Simulation summary

Crystal & Method & dTS(Ru-F), breaking bond [Å] & Imaginary frequency of the transition state (magnitude, rigid slab) [cm⁻¹] & net Bader charge of the adsorbate at the transition state [e] & Zero-point energy contribution to the forward activation barrier [eV] \\
\hline
loss of one F atom from adsorbed RuF4 to the Ru(0001) surface, leaving RuF3* and F* & rev-vdW-DF2 & 2.14 & 75 & -1.16 & 0.00 \\